Computed values

When Ag5Au2 in C2/m (+2% biaxial strain in the (100) plane, other dimensions held) is calculated with r2SCAN, the DOS within ~0.2 eV of E<sub>F</sub> is 0.267 states/eV per atom, the E<sub>strain</sub> is 10.02 meV per atom and the ⟨σ<sub>∥</sub>⟩ (tension positive) is 4.412 GPa. We ran PBEsol+SOC on In3Se in Imm2 and found that its DOS within ~0.2 eV of E<sub>F</sub> is 0.335 states/eV per atom and its Fermi velocity averaged over the Fermi surface is 8.613 10⁵ m/s. We ran r2SCAN on Sc<sub>4</sub>CSb<sub>2</sub> in I4/mmm and found that its DOS within ~0.2 eV of E<sub>F</sub> is 0.880 states/eV per atom, its Hill-averaged shear modulus G<sub>H</sub> is 48.17 GPa, its Young's modulus (Voigt–Reuss–Hill average) is 121.2 GPa, its C<sub>11</sub> is 178.3 GPa, its C<sub>12</sub> is 27.13 GPa and its C<sub>13</sub> is 39.11 GPa. When BaScB<sub>2</sub>O<sub>6</sub> in R-3 is calculated with SCAN, the DOS within ~0.2 eV of E<sub>F</sub> is 0.493 states/eV per atom. When Ti<sub>2</sub>HfMoC<sub>4</sub> in C2/m is calculated with HSE06, the DOS within ~0.2 eV of E<sub>F</sub> is 0.262 states/eV per atom. We ran r2SCAN on Mo<sub>2</sub>Ag<sub>3</sub>Co<sub>3</sub> in Amm2 and found that its DOS within ~0.2 eV of E<sub>F</sub> is 0.641 states/eV per atom, its spin polarisation in the vicinity of the Fermi level is 26.87 % and its maximum local spin moment is 1.579 μB. We ran r2SCAN on V<sub>5</sub>Mo<sub>2</sub> in I4/mmm and found that its DOS within ~0.2 eV of E<sub>F</sub> is 1.201 states/eV per atom. We ran vdW-DF3-opt1 on IrAuCu<sub>4</sub> in Pmmm and found that its DOS within ~0.2 eV of E<sub>F</sub> is 0.718 states/eV per atom.